Simulation summary

## MoB3 (R-3m), C substituting for B, 1 in 24
HSE06 hybrid DFT results
substitutional energy: 1.23 eV

## In2Y6C (#225), C-site P, site fraction 1/4
HSE06 hybrid DFT results
substitutional energy: -0.75 eV

## NiCa6Sb2 (#189), Sb-site Pb, site fraction 1/12
GGA-PBEsol results
substitutional energy: 1.25 eV

## chalcopyrite silver indium sulfide, In-site Ta, site fraction 1/8
rev-vdW-DF2 results
remark: doubtful: it includes the strain energy of another functional's geometry
substitutional energy: 0.85 eV

## Zn4CdS4Se (#119), Se-site P, site fraction 1/5
optPBE-vdW results
remark: doubtful: it includes the strain energy of another functional's geometry
substitutional energy: 1.99 eV

## AgPdSrBa (#216), Ag-site Cd, site fraction 1/8
HSE06 hybrid DFT results
remark: doubtful: it includes the strain energy of another functional's geometry
substitutional energy: 0.16 eV

## AlIn3Se6 (#8), In-site Sn (4-fold site), site fraction 1/12
PET-OMat-S (machine-learned potential) results
remark: doubtful: it includes the strain energy of another functional's geometry
substitutional energy: 0.42 eV

## Cs2PbTe2 (C2/c), P substituting for Te, 1 in 12
r²SCAN+rVV10 results
substitutional energy: 2.08 eV

## SnMg2SiN4 (#121), Si-site In, site fraction 1/5
GGA-PBEsol results
substitutional energy: 5.10 eV

## VTi2Si2 (#127), Si-site As, site fraction 1/12
MS-B86bl results
remark: doubtful: it includes the strain energy of another functional's geometry
substitutional energy: -0.36 eV

## W3SnS4Se4 (Pm), As substituting for S (site 1 of 4), 1 in 8
PET-OMAD-S (machine-learned potential) results
remark: doubtful: it includes the strain energy of another functional's geometry
substitutional energy: 1.53 eV

## alpha-quartz germanium dioxide, Ge-site Pt, site fraction 1/9
AM05 results
remark: doubtful: it includes the strain energy of another functional's geometry
substitutional energy: 6.39 eV

## V3BaO8 (#11), Ba-site K, site fraction 1/4
r²SCAN+rVV10 results
remark: doubtful: it includes the strain energy of another functional's geometry
substitutional energy: 3.58 eV

## triclinic CaGe2O5, O-site As (site 1 of 5), site fraction 1/20
MACE-MPA-0 (machine-learned potential) results
remark: doubtful
substitutional energy: 6.21 eV

## NbTa3Ti4C8 (#2), C-site Si (site 4 of 4), site fraction 1/16
PET-MAD-S 1.6 (machine-learned potential) results
substitutional energy: 3.08 eV

## La6In2CO (Fm-3m), Sc substituting for In, 1 in 8
DFT-LDA results
remark: doubtful: it includes the strain energy of another functional's geometry
substitutional energy: 2.53 eV

## Ga3Pt4Y2Si (#115), Si-site In, site fraction 1/4
PET-OMat-S (machine-learned potential) results
substitutional energy: 0.83 eV

## Ga2Sr3As4 (#15), Sr-site Na (6-fold site), site fraction 1/12
r2SCAN meta-GGA results
substitutional energy: 2.07 eV

## Mg5Pd6Sn (P2/m), Li substituting for Pd (next to 7 Mg, 6 Pd and 1 Sn), 1 in 12
WC results
remark: doubtful: it includes the strain energy of another functional's geometry
substitutional energy: 0.83 eV

## BaAl (R-3m), Si substituting for Al, 1 in 14
r²SCAN+SOC results
substitutional energy: -0.52 eV

## InNaSb (#1), Sb-site Te (8-fold site), site fraction 1/12
SevenNet-l3i5+D3(BJ) (machine-learned potential) results
remark: doubtful
substitutional energy: -0.81 eV

## delafossite CuScO2 (#166), Cu-site Pt, site fraction 1/7
r²SCAN+rVV10 results
remark: doubtful: it includes the strain energy of another functional's geometry
substitutional energy: 1.33 eV

## Sn6V6Y (#191), Sn-site Bi (6-fold site), site fraction 1/18
vdW-DF2 results
remark: doubtful: it includes the strain energy of another functional's geometry
substitutional energy: 0.80 eV

## HfZrTa2Se8 (Cm), I substituting for Se (site 6 of 8), 1 in 16
PET-MAD-S 1.6 (machine-learned potential) results
remark: doubtful: it includes the strain energy of another functional's geometry
substitutional energy: 0.32 eV